orthorhombic Ba2C3 [No. 58] was studied in r2SCAN, where its harmonic mean of the directional hole effective masses equals 0.991 m_e.
hexagonal AgCsTe [No. 194] was studied in r2SCAN, where its harmonic mean of the directional hole effective masses equals 0.190 m_e.
Within HSE06, triclinic Ba4BiO10Sb3 [No. 1] is found to have a harmonic mean of the directional hole effective masses of 1.644 m_e, a Hill shear modulus of 21.39 GPa, an E_Hill of 54.54 GPa, a maximum zone-centre vibrational frequency of the computational cell of 669.4 cm-1, an energy relative to the composition-weighted average of Ba2Bi2O5 and Ba2Sb2O5 in their P21/c forms of -9.617 meV per atom and a Poisson's ratio from the Hill-averaged bulk and shear moduli of 0.275.
tetragonal CaH4KRb [No. 107] was studied in BEEF-vdW (remark: doubtful), where its harmonic mean of the directional hole effective masses equals 2.271 m_e.
ZnAlSbTe [R3m] was studied in PBEsol, where its harmonic mean of the directional hole effective masses equals 0.185 m_e, its Hill shear modulus equals 26.63 GPa, its E_Hill equals 68.26 GPa, its elastic tensor component C11 equals 92.56 GPa and its elastic tensor component C12 equals 34.70 GPa.
NaScW2O8 [I-4] was studied in MS-B86bl (remark: doubtful), where its harmonic mean of the directional hole effective masses equals 2.200 m_e.
Within MGGAC, AuBO2 [Cc] is found to have a harmonic mean of the directional hole effective masses of 0.655 m_e.
orthorhombic AsCa2ClMg2Se2 [No. 44] was studied in r2SCAN, where its harmonic mean of the directional hole effective masses equals 0.638 m_e, its maximum zone-centre vibrational frequency of the computational cell equals 287.4 cm-1 and its energy relative to the composition-weighted average of Ca4AsSe2Cl and Mg4AsSe2Cl in their I4/mmm forms equals 36.40 meV per atom.
Within TASK, Li2RbPSe4 [I-42m] is found to have a harmonic mean of the directional hole effective masses of 1.938 m_e.
Within LDA, monoclinic Rb2SnTe4Zn2 [No. 12] is found to have a harmonic mean of the directional hole effective masses of 0.509 m_e.
Cd3Mg3S4Se2 [P3m1] was studied in r2SCAN, where its harmonic mean of the directional hole effective masses equals 0.632 m_e.
monoclinic AgAlO3SZn2 [No. 8] was studied in PBEsol, where its harmonic mean of the directional hole effective masses equals 2.427 m_e, its Hill shear modulus equals 28.18 GPa, its E_Hill equals 78.02 GPa, its maximum zone-centre vibrational frequency of the computational cell equals 709.3 cm-1, its energy relative to the composition-weighted average of AgZn2AlS4 and AgZn2AlO4 in their I-42m forms equals 28.02 meV per atom and its Poisson's ratio from the Hill-averaged bulk and shear moduli equals 0.384.
orthorhombic Rb2Se2Zn [No. 72] was studied in PBEsol (remark: doubtful), where its harmonic mean of the directional hole effective masses equals 1.512 m_e.
monoclinic Au4Cs5I2Rb [No. 12] was studied in r2SCAN (remark: doubtful), where its harmonic mean of the directional hole effective masses equals 1.320 m_e.
Within r2SCAN, Ag2Al2TeSe3 [C2] is found to have a harmonic mean of the directional hole effective masses of 0.424 m_e, a maximum zone-centre vibrational frequency of the computational cell of 353.4 cm-1 and an energy relative to the composition-weighted average of AgAlTe2 and AgAlSe2 in their I-42d forms of 10.11 meV per atom.
Within HISS, rhombohedral Au3NbS3Te [No. 160] is found to have a harmonic mean of the directional hole effective masses of 0.449 m_e, a Hill shear modulus of 19.42 GPa, an E_Hill of 48.92 GPa, an elastic tensor component C11 of 63.14 GPa, an elastic tensor component C12 of 20.69 GPa and an elastic tensor component C13 of 23.72 GPa.
Within r2SCAN, orthorhombic Cd3Mg2S4Se [No. 44] (remark: doubtful) is found to have a harmonic mean of the directional hole effective masses of 0.534 m_e.
Within HSE06, orthorhombic CaF6HgMg [No. 44] (remark: doubtful) is found to have a harmonic mean of the directional hole effective masses of 3.621 m_e.
rhombohedral GePt2SiTi2 [No. 160] was studied in r2SCAN, where its harmonic mean of the directional hole effective masses equals 0.655 m_e.
SbSeS [Cm] was studied in MS1, where its harmonic mean of the directional hole effective masses equals 0.552 m_e.
Within r2SCAN+rVV10, orthorhombic Fe3Hf2Ru3Si3Zr [No. 44] is found to have a harmonic mean of the directional hole effective masses of 0.263 m_e and an energy relative to the composition-weighted average of ZrRuFeSi and HfRuFeSi in their F-43m forms of -0.020 meV per atom.
rhombohedral SbSe3Si [No. 148] was studied in mTASK, where its harmonic mean of the directional hole effective masses equals 0.437 m_e.
Within TM, cubic AlHfIrMg [No. 216] is found to have a harmonic mean of the directional hole effective masses of 0.643 m_e.
tetragonal CaN2O4Ta2Zn [No. 121] was studied in PBEsol, where its harmonic mean of the directional hole effective masses equals 0.418 m_e and its maximum zone-centre vibrational frequency of the computational cell equals 941.6 cm-1.